Computed values

Formula & Case & Method & Remark & Bond length d(Mo-O) [Å] & min. Mo-Mo bond distance [Å] & Longest Mo–Mo bond length [Å] & Interatomic distance of the Mo-Si bond (substrate to adsorbate) [Å] \\
\hline
Mo(110), with half a layer of O in threefold hollows (2×1) & surface Mo atom (bonded to 2 O and 10 Mo, and to Si of the adsorbate; 1.1 Å below the adsorbate-free surface's top heavy atom) beside intact adsorbed Si2H6, coverage 0.89 per nm² & r²SCAN+rVV10 & partly dissociated, with a bond stretched by over 18% & 2.05 & 2.65 & 3.18 & 3.00 \\